DFT results

Ba2CoIn2O6 (No. 8)
functional: PBE+U
formation enthalpy: -2.16 eV atom⁻¹

O6PbSrTi2 (No. 121), biaxially strained by +2.25% in the (110) plane, cell otherwise fixed
functional: GGA-PBE
ΔE vs. the undeformed cell: 13.90 meV per atom
⟨σ∥⟩ (tension positive): 7.910 GPa

ordered MoS1.5Se0.5 (No. 156), uniaxial strain ε = +2.4% along [11-20]
functional: GLLB-SC
calculated smallest direct gap: 1.423 eV

GdGe2Ru2 (No. 139)
functional: SevenNet-0 (machine-learned potential)
cell volume per atom: 18.3 Å3/atom

Cd2SSe (R3m), +1% biaxial strain in the (0001) plane
functional: GGA-PBE
calculated electronic band gap: 0.57 eV

FRb (No. 216)
functional: SevenNet-0 (machine-learned potential)
bulk modulus B: 21 GPa
experiment: FRb (rocksalt, Fm-3m): bulk modulus 26.68 GPa (298 K, isothermal, from compiled elastic constants)

Ba3Nb2O9Sr (No. 164), biaxially strained by +3% in the (0001) plane, cell otherwise fixed
functional: LDA
hole effective mass (harmonic mean over directions): 1.698 m₀
ΔE vs. the undeformed cell: 23.99 meV per atom
⟨σ∥⟩ (tension positive): 7.913 GPa

delafossite CuGaO2
functional: r²SCAN
elastic modulus C33: 516.4 GPa
elastic modulus C44: 32.65 GPa
ν (Hill average): 0.331
longitudinal acoustic velocity (polycrystalline average): 6.468 km/s
aggregate shear-wave velocity VS: 3.250 km/s
elastic-constant Debye temperature TD: 489.6 K

AgB2CoGd (No. 119)
functional: PET-OMat-S (machine-learned potential)
polycrystalline shear modulus in the Voigt-Reuss-Hill approximation: 65.39 GPa
isotropic Young's modulus in the Voigt–Reuss–Hill (VRH) scheme: 170.5 GPa
elastic modulus C11: 188.5 GPa
elastic modulus C12: 135.1 GPa
elastic modulus C13: 100.8 GPa
elastic modulus C33: 253.5 GPa

BGaInN3 (No. 8)
functional: GW (G0W0@PBE)
calculated electronic band gap: 2.25 eV

BaBeTe2 (No. 156)
functional: GGA-PBEsol
min. optical phonon freq. at Γ (imag. as negative): 18.41 cm-1

KBiO2 (R-3m)
functional: PW91
electron effective mass m*: 0.34 m₀

AuO2 (No. 166)
functional: r²SCAN
remark: doubtful: it includes the strain energy of another functional's geometry
energy difference E − E(Fmmm, form 1): -81.18 meV per atom

ordered In0.75Ga0.25Se0.75S0.25 (No. 156), +1.5% (0001) biaxial strain
functional: PBE+D3(BJ)
lattice strain perpendicular to the (0001) planes: -0.943 %

CN3NbTa3 (No. 8)
functional: PET-OMAD-S (machine-learned potential)
min. optical phonon freq. at Γ (imag. as negative): 81.84 cm-1

ordered GeHf0.5Ti0.5O3 (No. 123), at the lattice parameters of Sn2HfTiO6
functional: GGA-PBEsol
⟨dNN⟩: 2.115 Å
mean Ge-site bond distance (CN = 12): 2.834 Å